According to r2SCAN, cubic FeIr₃ (Pm3̄m, no. 221) (+1.5% uniaxial deformation along [110]) has a computed energy gap of 0.00 eV.
According to LDA, orthorhombic ordered Zr₀.₇₅Hf₀.₂₅O₂ (Pmm2, no. 25) has an electron effective mass m* of 0.77 m₀.